Q: What does MACE-MPA-0 (machine-learned potential) give for a (100)-oriented surface of Sn₄Ni [P4/nbm, tetragonal] (6.3 Å thin film)?
A: The surface energy is 0.40 J/m2.

Q: What does PET-OMAD-S (machine-learned potential) give for a (100)-oriented surface of Sr₃As₂ [Immm, orthorhombic] (6.8 Å thin film)?
A: The surface energy is 0.71 J/m2.

Q: What does hybrid DFT (HSE06) give for a (110)-oriented surface of Cd₂Rb₂SSe₂ [C2/m, monoclinic] (8.1 Å thin film)?
A: The surface energy is 0.27 J/m2.

Q: What does DFT-PBEsol give for a (100)-oriented surface of Ca₃N₂ [C2/m, monoclinic] (12.1 Å thin film)?
A: The surface energy is 0.88 J/m2.

Q: What does HISS give for a (010)-oriented surface of Sn₂IrEu [Cmcm, orthorhombic] (5.5 Å thin film) (remark: doubtful: it includes the strain energy of another functional's geometry)?
A: The surface energy is 0.77 J/m2.

Q: What does hybrid DFT (HSE06) give for a (101̄0)-oriented surface of InRuLa₃ [P6₃/mmc, hexagonal] (13.0 Å thin film) (remark: doubtful: it includes the strain energy of another functional's geometry)?
A: The surface energy is 0.61 J/m2.

Task: estimate the DFT (r2SCAN) result for a (112̄0)-oriented surface of CoRh₄ [R3̄m, rhombohedral] (7.9 Å thin film).
Answer: surface energy 2.48 J/m2

Q: What does DFT-PBEsol give for a (110)-oriented surface of GaPt₄Sc₅ [P4/mmm, tetragonal] (4.6 Å thin film)?
A: The surface energy is 1.36 J/m2.